As measured, SbSI (Pnma) has an optical gap of 1.95 eV (paraelectric, 300 K, optical absorption edge). Within PBEsol+D3, antimony sulfide iodide (space group Pnma) is found to have a calculated widest gap near the Fermi level of 1.486 eV and a calculated gap between filled and empty levels of 1.486 eV.
Within optB88-vdW, Cu3TeS3Cl (space group R3m) is found to have a calculated widest gap near the Fermi level of 0.924 eV and a calculated gap between filled and empty levels of 0.924 eV.